Computed values

Si2CN4 (space group Aea2), Bi on Si's site / DFT (r2SCAN) / closest bismuth–nitrogen distance, charge state -2 2.26 angstrom / Bi dopant offset from the lattice site at q = -2 1.11 angstrom / closest bismuth–nitrogen distance, charge state -3 2.26 angstrom / Bi dopant offset from the lattice site at q = -3 1.27 angstrom
Al7BN8 (space group Cm), Bi on Al's site, an ordered alloy, on the 4b site with 4 N neighbours at a mean 1.88 Å / DD-RSH-CAM / closest bismuth–nitrogen distance, charge state +2 2.03 angstrom / Bi dopant offset from the lattice site at q = +2 0.03 angstrom / closest bismuth–nitrogen distance, charge state +1 2.09 angstrom / Bi dopant offset from the lattice site at q = +1 0.13 angstrom / closest bismuth–nitrogen distance, charge state 0 2.11 angstrom / Bi dopant offset from the lattice site at q = 0 0.17 angstrom